| compound | symmetry | functional | remark | E_mix (ref. Mo2As3 and Nb2As3, both C2/m) [meV per atom] |
|---|---|---|---|---|
| monoclinic Mo3NbAs6 | Cm | DFT-HSE06 | doubtful: it includes the strain energy of another functional's geometry | -7.830 |